Calculated properties

Q: What does PBEsol ΔSCF on r2SCAN geometries give for an added Y atom (bonded to 6 O at 2.16 to 2.33 Å and 1 Mo at 3.56 Å; 3.0 Å into the monoclinic HfO2(010) from the electrode's outer plane) at Y on Hf's site (3.0 Å into the monoclinic HfO2(010) from the electrode's outer plane) in a stack of metal-insulator-metal stack (monoclinic HfO2(010), Mo(110) electrodes, O excess of 5.6 atoms/nm²) (remark: atoms' shifts narrowly missed their lab check; one small model of the interface; atoms move off their sites; the oxide's binding energies are probably too high)?
A: The Y 3d chemical shift with respect to YF3 vapour (solid's binding energy from the Fermi level, vapour's from the vacuum level) is -8.78 eV.